First-principles data

With DFT-r2SCAN, we obtain for Sr4Sn2PO7 (space group Cmm2, no. 35) (far pair) a lattice constant a of 8.811 Å, a lattice constant b of 8.752 Å, a lattice constant c of 12.16 Å and a shortest distance between the two P atoms of 4.864 Å.
With DFT-r2SCAN, we obtain for an indium-on-palladium substitution in intermetallic TiPdNi4 (space group F-43m, no. 216) (1 in 4) a lattice constant a of 6.625 Å, a mean distance from the doped site to its 16 nearest neighbours of 2.807 Å and a change in volume per atom of 1.497 %.
With DFT-r2SCAN, we obtain for a boron-on-carbon substitution (site 6 of 6) in hafnium niobium aluminum carbide HfNb7Al2C6 (space group P3m1, no. 156) (16.7% B) a lattice constant a of 3.160 Å, a lattice constant c of 24.48 Å, a mean distance from the doped site to its 6 nearest neighbours of 2.280 Å and a change in volume per atom of 0.780 %.
Calculations on Li2In2STe3 (space group C2, no. 5) with DFT-r2SCAN yield a lattice constant a of 13.63 Å, a lattice constant b of 6.373 Å and a lattice constant c of 6.237 Å.